the third transition state in the aqueous cleavage of the Ti-O bond of Ti(OH)F2-OTi(OH)3 (a cluster model of TiO2) by H2O2 (keeping its O-O bond), 3 further explicit waters, etchant at 1 mol/L, a path on which the metal first binds the new group; at this point: 2 H transfers; B3LYP-D4/C-PCM; internuclear distance of the scissile Ti–O bond to the leaving group: 1.759 Å; imaginary-mode frequency νi (magnitude): 450 cm-1